Calculated properties

| Formula | Symmetry | Case | Method | Remark | Result |
|---|---|---|---|---|---|
| pentatitanium trisilicide | P6_3/mcm | point defect Li_{i} | r2SCAN | - | magnetic moment of Li 0.0 μB; relaxation volume 11.4 Å³; shortest Li-Ti distance 2.38 Å; shortest Li-Si distance 3.03 Å |
| a-In–Ga–Zn–O with cation ratio In:Ga:Zn = 2:3:1 | - | Ga atom (bonded to 5 O; 2.54 Å from the defect) at interstitial H (charge +1; as a hydroxyl; nearest metals Ga at 2.4 Å, Ga at 2.5 Å, Ga at 2.8 Å, Ga at 2.8 Å and In at 3.2 Å) | r2SCAN | such values missed their lab check; a learned potential made the glass | quadrupole coupling C_Q of ⁷¹Ga 6.1 MHz; field-gradient asymmetry η 0.78 |
| CH2CHC(O)CHCHCHCH adsorbed on Ni(111) | - | - | RPBE//rev-vdW-DF2 | the same calculation in rev-vdW-DF2 missed its lab check; close to its periodic image, so may depend on the cell's size | formation energy (against CH4(g), H2O(g) and H2(g)) 9.84 eV |
| Si3H8 on Si-terminated tetragonal WSi2(112) | - | - | r²SCAN+rVV10//rev-vdW-DF2 | the same calculation in rev-vdW-DF2 missed its lab check on binding energies | harmonic free energy of adsorption at 10 Pa (200 °C) 0.70 eV; harmonic free energy of adsorption at 10 Pa (300 °C) 0.94 eV; harmonic free energy of adsorption at 10 Pa (400 °C) 1.18 eV |
| the aqueous cleavage of the Si-Si bond of Si(SiH3)F2-SiH3 (a cluster model of silicon) by acid hydrolysis with H3O⁺ | - | 3 further explicit waters, etchant at 1 mol/L, direct path with no adduct | PBE0-D3(BJ)/SMD//B3LYP-D4 | this method missed its lab check; probably too high, as the hydronium must stay beside the bond | Gibbs energy barrier at 25 °C (largest rise from the reactants or any minimum reached first) 152.2 kJ/mol; log10 of the Eyring rate per bond in s⁻¹ (25 °C, 1 mol/L of etchant) -13.9 |
| bixbyite In2O3 | Ia-3 | N on O's site, charge +3, 2 unpaired electrons, N relaxed off the site, no free-carrier scattering, 1e20 defects/cm³ | PBEsol (partly with r²SCAN force constants) + T-matrix and Boltzmann transport | the same calculation in r2SCAN missed its lab check on dopants that give free carriers; the defect's scattering is probably a little low; leaves out scattering by the defect's spin or reorientation; rough, as an atom is too loosely held to be harmonic | mean phonon-defect scattering rate (0.5 THz) 1.4 ns⁻¹; mean phonon-defect scattering rate (1 THz) 66 ns⁻¹; mean phonon-defect scattering rate (1.5 THz) 140 ns⁻¹; mean phonon-defect scattering rate (2 THz) 56 ns⁻¹; mean phonon-defect scattering rate (3 THz) 110 ns⁻¹; mean phonon-defect scattering rate (4 THz) 100 ns⁻¹ |
| Σ67 (776)[1-10] symmetric tilt grain boundary in bcc Mo | - | - | r2SCAN | - | radius of the largest interstitial hole, to the nearest nucleus 2.16 Å |
| hydroxylated monoclinic HfO2(-111), with 2.3 terminal OH and 2.3 bridging OH per nm² | - | C atom (in C6H17HfN2O; bonded to 2 H, N and C; one of 2 alike) of the adsorbed product of the step O-Hf(NEtMe)3* + H2O → O-Hf(NEtMe)2(OH)* + HNEtMe (earlier: Hf(NEtMe)4 binds at O-H and loses NEtMe as HNEtMe), coverage 0.76 per nm² | r²SCAN on r²SCAN+rVV10 geometries | the product may have lower forms | Bader charge of C (ground state) 0.36 e; Bader charge of C (with the core hole, counting its charge) -0.73 e; adsorbate's gain of Bader electrons with the core hole (which overstates the charge transfer) 0.14; range of the initial-state C 1s shifts over the like atoms (highest less lowest) 0.06 eV |